AlMo2Ti (space group Ama2, #40) / EAM (force field) / bulk modulus B_0: 167 GPa
Mg2Na2Si2O7 (space group P-31m, #162) / DFT (PBEsol) / bulk modulus B_0: 116 GPa
SnCdGeO4 (space group Pmc21, #26) / DFT (PBEsol) / bulk modulus B_0: 101 GPa
Cd4Zn3S7 (space group R3m) / DFT (PBEsol) / bulk modulus B_0: 67 GPa
PbSnHf4As6 (space group I-42m, #121) / PET-OMat-S (machine-learned potential) / bulk modulus B_0: 101 GPa
GaRuZr (space group P-62m, #189) / PET-OMat-S (machine-learned potential) / bulk modulus B_0: 162 GPa
BiSn2SbS5 (space group R3m, #160) / rVV10 / bulk modulus B_0: 37 GPa
LiCuP2 (space group C2/m) / PET-MAD-S 1.6 (machine-learned potential) / bulk modulus B_0: 40 GPa
AlAuTe2 (space group I-42d, #122) / SOGGA / bulk modulus B_0: 59 GPa
LaSH (space group P-6m2, #187) / DFT (LDA) / bulk modulus B_0: 92 GPa
Cd2Cs4SeS3 (space group Cm, #8) / DFT (PBEsol) / bulk modulus B_0: 21 GPa
GaAl3Bi4O12 (space group P-1, #2) / SevenNet-0 (machine-learned potential) / bulk modulus B_0: 158 GPa
Cd2Zn3S2Te3 (space group Cm, #8) / PET-MAD-S 1.6 (machine-learned potential) / bulk modulus B_0: 50 GPa
PdV6Si (space group Pm-3, #200) / DFT (LDA) / bulk modulus B_0: 226 GPa
MnHgBeSe3 (space group Imm2, #44) / PET-OMat-S (machine-learned potential) (remark: not the ground state) / bulk modulus B_0: 53 GPa
Cs2HgCl (space group Cmcm) / DFT (PBEsol) / bulk modulus B_0: 8 GPa